We ran r2SCAN on B0.8Si0.2O1.6/Si3Ge (remark: a learned potential made the glass; this method failed its lab check) and found that its insulator density is 1.681 g/cm³ and its insulator's optical permittivity is 1.969.